{"formula": "V8GaC4", "sg": "C2/m", "case": "(40-1) surface", "xc": "r2SCAN+rVV10", "vacuum work function [eV]": 4.06}
{"formula": "orthorhombic Ce7Y2Pt2Pa2O24", "sg": "Immm", "xc": "hybrid DFT (HSE06)", "theoretical E_g^dir [eV]": 2.31}
{"formula": "hexagonal Ba3Sr3RhSb2", "sg": "P-62m", "xc": "DFT (r2SCAN)", "density ρ [g/cc]": 4.95, "formation energy ΔE_cp relative to the most competing phases [meV/atom]": 42, "atomisation energy per atom [eV atom⁻¹]": 3.24, "electronic DOS g(E_F) [per eV per atom]": 0.06}
{"formula": "spinel HgAl2S4", "xc": "DFT (r2SCAN)", "density ρ [g/cc]": 4.64, "formation energy ΔE_cp relative to the most competing phases [meV/atom]": 19, "atomisation energy per atom [eV atom⁻¹]": 3.74, "measured": "density 4.68 g/cm³ (spinel, metastable high-pressure phase, X-ray density)"}
{"formula": "monoclinic GeSi2O6", "sg": "C2/c", "xc": "DFT (r2SCAN)", "magnetic moment per atom [Bohr magnetons per atom]": 0.00}
{"formula": "WAs2Te2", "sg": "P3m1", "xc": "hybrid DFT (HSE06)", "theoretical band-gap energy [eV]": 1.01}
{"formula": "cubic Mg15MnSe16", "sg": "Im-3m", "xc": "DFT (r2SCAN)", "density ρ [g/cc]": 4.26, "formation energy ΔE_cp relative to the most competing phases [meV/atom]": 13}
{"formula": "orthorhombic Ca3VO4", "sg": "Cmmm", "xc": "r2SCAN+U", "E_form [eV atom⁻¹]": -2.97}
{"formula": "tetragonal Cs2PdSi5S12", "sg": "I4/mcm", "case": "S-site P (PS)", "xc": "r2SCAN, against HSE06's band edges", "acceptor ionization energy [eV]": 1.39, "deepest defect energy level (above the VBM or below the CBM, whichever is closer) [eV]": 1.39}
{"formula": "triclinic Rb12U5IBr36", "sg": "P-1", "xc": "r2SCAN+U", "density ρ [g/cc]": 4.14, "formation energy ΔE_cp relative to the most competing phases [meV/atom]": 17}
{"formula": "monoclinic RbKBa4O5", "sg": "P2/m", "xc": "r2SCAN+rVV10", "density ρ [g/cc]": 5.20, "formation energy ΔE_cp relative to the most competing phases [meV/atom]": 29, "atomisation energy per atom [eV atom⁻¹]": 4.61}
{"formula": "triclinic MgMo3S4", "sg": "P1", "xc": "r2SCAN+rVV10", "E_form [eV atom⁻¹]": -0.99}